1. the reaction Rh(CH2CHCH2)3* → Rh(CH2CHCH2)2* + CH2CHCH2* on Rh(111) precovered with 3.2 CH2CHCH2 per nm², 1.57 nm² cell: optB88-vdW//rev-vdW-DF2 (remark: the same calculation in rev-vdW-DF2 missed its lab check on clean surfaces' barriers; only an estimate, as no saddle converged) barrier height from the adsorbed reactant to the transition state 1.15 eV, transition-state level on the energy profile, with the gas-phase reactant as zero 0.54 eV